Simulation summary

Ta₂ZrNbSi₃Ge (Pm, monoclinic), superlattice period 1 + 1
functional: LDA
remark: doubtful: it includes the strain energy of another functional's geometry
ΔH_f: -0.38 eV per atom

GeC (germanium carbide), sheet, bilayer, parallel stacking, C over Ge
functional: LDA (VWN)
theoretical energy band gap: 1.58 eV